Calculated properties

| Compound | Space group | Case | Theory | Lowest zone-centre optic mode frequency (negative when imaginary) [1/cm] |
|---|---|---|---|---|
| tetragonal Fe₄ZrSi₃ | P4/mmm, tetragonal | - | PBEsol | 175.4 |
| YNbO4 | F-43m | - | HSE06 | 57.24 |
| Sc2ZnAl3 | R-3m | - | PET-MAD-S 1.6 (machine-learned potential) | 142.0 |
| HfPd2Ag | I4/mmm | on the lattice of HfPd2Cu | PET-OMat-S (machine-learned potential) | 124.8 |
| InGa3Te2S2 | P3m1 | - | vdW-DF3-opt1 | 20.51 |
| Mg2Zn3S4Te | R3m | - | SevenNet-0 (machine-learned potential) | 25.13 |
| cubic Heusler MnNi₂Ga | - | - | PBEsol | 171.5 |
| orthorhombic CaS₃ | Aea2, orthorhombic | - | SOGGA | -46.58 |
| orthorhombic Pt₃Pd₃Ag₃In₂Si | Cmm2, orthorhombic | - | PBEsol | 20.44 |
| tetragonal Hf₂MnRh | P4/mmm, tetragonal | +0.8% uniaxial strain along [110] | SevenNet-l3i5 (machine-learned potential) | 29.91 |
| monoclinic SnGe₅S₂Te₄ | Cm, monoclinic | - | PBEsol | 43.41 |
| TaCu3 | Pm-3m | - | rev-vdW-DF2 | 101.5 |